free-standing α-Al₂O₃ in the corundum structure (R3̄c, (011̄2) slab, thickness = 8 cation layers), indexed on a 4.8 × 4.8 × 13.0 Å cell, with 1 × (3 O replaced by 2 N) on each face per 24 Å² cell; one-shot HSE06 on r²SCAN+rVV10 orbitals and geometries (remark: this method missed its lab check; the k-mesh can miss a band edge); ionisation energy (from the bulk band edge, mean of both faces): 8.27 eV
free-standing slab model of the anatase (I41/amd) TiO₂ (101) surface containing 6 cation layers, 2×1 cell, bare, doped with 2 Dy for Ti and 1 O vacancy per 39 Å² cell, dopants in the middle layers; r²SCAN+rVV10 (remark: not checked against measurements; the k-mesh can miss a band edge; 4f levels left out); ionisation energy (face with the higher vacuum level): 7.70 eV; ionisation energy (face with the lower vacuum level): 7.51 eV; electron affinity (face with the higher vacuum level): 4.88 eV; electron affinity (face with the lower vacuum level): 4.69 eV; computed band gap (counting any surface states): 2.82 eV